Computed values

HSE06 run on orthorhombic ordered Ba0.5Sr0.5Zr0.5Ti0.5O3 [Pmm2, No. 25] finished: computed band gap = 3.8 eV
HSE06 run on rutile TiO2 [P42/mnm], +1% uniaxial strain along [100] finished: computed band gap = 3.4 eV [experimental value: unstrained TiO2 (rutile, P42/mnm): band gap = 3.05 eV (approximate)]
HSE06@PBE run on W2MoS3Se3, isolated sheet, uniaxially strained in-plane by -1.2%, normal to a shortest lattice vector finished: computed band gap = 2.3 eV
GW (G0W0@PBE) run on GaAlN2 [P-6m2] finished: computed band gap = 3.5 eV